First-principles data

Formula & System & Functional & Remark & Number of free electrons per dopant \\
\hline
4H-SiC (P63mc) with P on 6.25% of the Si sites (3.0×10²¹ cm⁻³) & periodic array of neutral dopants, site beside 4 C (quasi-cubic), at the undoped r2SCAN lattice, site symmetry 3m, no spin-orbit coupling & r2SCAN & not checked against measurements; another form is close in energy, and other methods may prefer it & 1 \\